Simulation summary

r²SCAN gives Cr2 V1 W1 (Fm-3m) an interband ε2 at 3 eV of 28 and an interband ε2 at 5 eV of 16.
r²SCAN gives In8 Se1 (I4/mmm) an interband ε2 at 3 eV of 9.8 and an interband ε2 at 5 eV of 2.7.
r²SCAN gives CoNiP (Pnma) an interband ε2 at 0.5 eV of 33, an interband ε2 at 0.75 eV of 32, an interband ε2 at 1 eV of 35, an interband ε2 at 1.25 eV of 34, an interband ε2 at 1.5 eV of 30 and an interband ε2 at 2 eV of 22.
r²SCAN gives Mg1 P4 Zr3 (P2/c) an interband ε2 at 3 eV of 9.8 and an interband ε2 at 5 eV of 12.